Computed values

| compound | method | remark | exchange-mediated step-descent rate per path, 25 °C [s⁻¹] | exchange-mediated step-descent rate per path, 100 °C [s⁻¹] | exchange-mediated step-descent rate per path, 250 °C [s⁻¹] | exchange-mediated step-descent rate per path, 400 °C [s⁻¹] |
|---|---|---|---|---|---|---|
| a single Ir adatom at a B step (with a triangular microfacet) of Pd(111) | transition-state theory on RPBE with PBEsol's prefactor | the same calculation in r2SCAN+rVV10 missed its lab check on barriers; the adatom is metastable, as it's lower once it enters or rearranges the surface; the slab's magnetism may be an artefact; the prefactor is assumed, and may be tenfold off; only a scale, as the barrier is under 3 kT | 7.2e+11 | 9e+11 | 1.1e+12 | 1.3e+12 |
| a single Al adatom at an A step (with a square microfacet), with Ti in every second site of its edge, of Al(111) | transition-state theory on r²SCAN+rVV10 with PBEsol's prefactor | this method missed its lab check on barriers; probably depends on the cell's size; the slab's magnetism may be an artefact; the added element's arrangement is assumed; the prefactor is assumed, and may be tenfold off; only a scale, as the barrier is under 3 kT | 9e+11 | 1.4e+12 | 2.2e+12 | 2.9e+12 |
| single tantalum adatom at the B-type step edge, with its triangular microfacet, on rhenium (0001) | transition-state theory on PBEsol with r²SCAN+rVV10's prefactor | the same calculation in r2SCAN+rVV10 missed its lab check on barriers; the prefactor is assumed, and may be tenfold off | 0.00032 | 0.47 | 1900 | 190000 |
| single adatom of Zr at a step of type A (square microfacet) on Rh(111) | transition-state theory on RPBE with PBEsol's prefactor | the same calculation in r2SCAN+rVV10 missed its lab check on barriers; the prefactor is assumed, and may be tenfold off | 1.2e+07 | 1.4e+08 | 2.2e+09 | 1e+10 |
| a single Cr adatom at an A step (with a square microfacet) of Ag(111) | transition-state theory on r²SCAN+rVV10 | this method missed its lab check on barriers; the prefactor is assumed, and may be tenfold off | 4.1e+06 | 5.4e+07 | 1e+09 | 5.3e+09 |